1. BaRu$_5$P$_3$ in Cmcm, No. 63: PBE E$_{form}$ -0.5 eV/atom
2. La$_3$NiBi$_4$Te$_2$ in P4/nmm, No. 129: r2SCAN ρ 8.54 g/cm^3, E$_{compound}$ − E$_{competing}$ phases 13 meV/atom, E$_{coh}$ per atom 4.11 eV/atom, DOS(E$_F$) 0.39 per eV per atom
3. manganese hexafluorotitanate in R$\bar{3}$, No. 148: r2SCAN+U calculated E$_g$ (Li-filled) 2.11 eV
4. RbAgAc$_2$Se$_4$ in R$\bar{3}$m, No. 166: r2SCAN+rVV10 calculated band-gap energy 2.5 eV
5. Na$_2$Pd$_3$S$_4$ in Immm, No. 71: r2SCAN atomic volume 19 A^3/atom
6. KPdMoF$_6$ in P4/nmm, No. 129: r2SCAN+U ρ 3.95 g/cm^3, E$_{compound}$ − E$_{competing}$ phases 157 meV/atom
7. Pb(OH)Cl·2H2O in P21, no spin: r2SCAN+rVV10 calculated band-gap energy 3.5 eV
8. aluminium oxychloride in I4/m, No. 87: r2SCAN ρ 2.77 g/cm^3, E$_{compound}$ − E$_{competing}$ phases 83 meV/atom, E$_{coh}$ per atom 5.12 eV/atom; vs measured: AlOCl (Pmmn): density = 2.6 g/cm³ (powder, X-ray density, X-ray diffraction)
9. Sr$_2$BeCrN$_4$ in Cmc2$_1$, No. 36: PBEsol magnetization M 0.0 μB/atom
10. ScZr$_3$N$_5$ in Cm, No. 8: r2SCAN ρ 5.37 g/cm^3, E$_{coh}$ per atom 6.84 eV/atom
11. TaOsIr$_2$ in P4/mmm, No. 123: PBE magnetization M 0.0 μB/atom
12. Y$_2$MgNi$_2$ in P4/mbm, No. 127: r2SCAN E$_{form}$ -0.3 eV/atom
13. ReBe$_2$ in Fd$\bar{3}$m, No. 227: PBE E$_{form}$ -0.4 eV/atom
14. LiMnRuBr$_6$ in R3, No. 146: PBEsol+DMFT at 600 K share of the density of states projected onto magnetic ions at the poorer edge of that gap 78 %
15. Rb2TcBr6 in Fm-3m: r2SCAN+rVV10 magnetization M 0.0 μB/atom
16. MnTiO$_4$ in I4$_1$/a, No. 88: r2SCAN maximum magnetic moment on an individual atom 2.44 μB, magnetic polarization J 0.00 T, ferromagnetic stabilization energy relative to the lowest competing magnetic order -14 meV per magnetic atom